Computed values

WVSi2 (Pmm2) (ε_biax = +1.2% in the (010) plane) was studied in DFT-PBE, where its volume equals 14.3 Å³ per atom.

Within optB88-vdW, GeC (P3m1) is found to have a volume of 12.5 Å³ per atom.

SnPbTe2 (R-3m) was studied in MACE-MPA-0 (machine-learned potential), where its volume equals 34.1 Å³ per atom.

Within GFN1-xTB (tight binding), ordered Sn0.5Ge0.25Si0.25 (Pmm2) is found to have a volume of 27.6 Å³ per atom.

TiW2NbSi4 (Pmm2) (-1% uniaxial strain along [010]) was studied in DFT-PBEsol, where its volume equals 14.7 Å³ per atom.

As2P5I3 (Cm) (at 4 GPa) was studied in DFT (LDA), where its volume equals 21.9 Å³ per atom.

Within SevenNet-0 (machine-learned potential), InGa3Al2N6 (Cm) (+0.75% biaxial strain in the (001) plane) is found to have a volume of 12.1 Å³ per atom.

Mn3S2Te (P3m1) was studied in SevenNet-0 (machine-learned potential) (remark: not the ground state), where its volume equals 25.3 Å³ per atom.

Within DFT-PBE, Cu2CoSnTe4 (C2) is found to have a volume of 28.4 Å³ per atom.

Within DFT-PBE, ordered Mg0.5Zn0.5S0.5Se0.5 (P3m1) (ε_biax = -1% in the (0001) plane) is found to have a volume of 23.1 Å³ per atom.

GeVN2F2 (Pm) was studied in DFT-PBEsol, where its volume equals 11.6 Å³ per atom.

Within rev-vdW-DF2, SnReSe4 (P-6m2) (ε_biax = +1.6% in the (0001) plane) is found to have a volume of 23.4 Å³ per atom.